Computed values

formula, space group, theory, result
LaZnF5, "C2/c, #15", r²SCAN, rms displacement along one axis at 0 K (La) 0.035 Å; rms displacement along one axis at 0 K (Zn) 0.042 Å; rms displacement along one axis at 0 K (F) 0.075 Å
LiCrW2O8, "C2/c, #15", r2SCAN+U and HSE06, electronic permittivity 4.73; ionic permittivity 11.1; refractive index 2.18; birefringence 0.120; reflectance below the gap 0.137; electronic polarisability 17.0 Å³ per formula unit
FeNbO4, "C2/m, #12", r2SCAN+U, "rms displacement at 298 K (Fe, a) 0.067 Å; rms displacement at 298 K (Fe, b) 0.066 Å; rms displacement at 298 K (Fe, c) 0.067 Å; rms displacement at 298 K (Nb, a) 0.060 Å; rms displacement at 298 K (Nb, b) 0.060 Å; rms displacement at 298 K (Nb, c) 0.060 Å"
LaPtSi2, "Cmcm, #63", r²SCAN, "rms displacement at 298 K (Si, a) 0.088 Å; rms displacement at 298 K (Si, b) 0.071 Å; rms displacement at 298 K (Si, c) 0.077 Å"